## 1T-NbTe2, Bi_Te, dopant: Bi, 5.56%
rVV10 results
remark: doubtful: the cells may differ in a second way, such as a distortion that only some of them made, so their differences needn't come from the stated change
density of electronic states g(E) within roughly 0.4 eV on either side of the Fermi level: 0.530 states/eV per atom

## Fe5Rh3 in Im-3m, No. 229
PBEsol results
incompressibility: 218 GPa

## Ca2InIr2 (100) in P4/mbm, No. 127, 6.9 Å thick film
PBEsol results
density of electronic states g(E) within roughly 0.2 eV on either side of the Fermi level: 0.699 states/eV per atom

## Pd3TlH in Pm-3m, neutral H vacancy, 40-atom cell
r2SCAN results
density of electronic states g(E) within roughly 0.4 eV on either side of the Fermi level: 0.263 states/eV per atom